{"formula": "the reaction Me-amd* + HCOOH* → HMe-amd* + HCOO* on Rh(111)", "case": "HMe-amd: N,N'-dimethylacetamidine, Me-amd: N,N'-dimethylacetamidinate", "xc": "harmonic transition-state theory on RPBE//rev-vdW-DF2", "log10 of the forward rate constant in s⁻¹ (200 °C, per site at unit coverages)": 6.9, "log10 of the forward rate constant in s⁻¹ (300 °C, per site at unit coverages)": 7.8, "log10 of the forward rate constant in s⁻¹ (400 °C, per site at unit coverages)": 8.4, "log10 of the backward rate constant in s⁻¹ (300 °C, per site at unit coverages)": 10.0}
{"formula": "Hf(MeCp)2Me(OMe) adsorbed on 4H-SiC(0001), with one OH on each top Si atom", "case": "molecularly adsorbed at 0.56 per nm²", "xc": "r2SCAN+rVV10", "remark": "an idealized termination", "net Bader charge on the adsorbate [e]": 0.02, "vacuum level shift on adsorption [eV]": 0.29}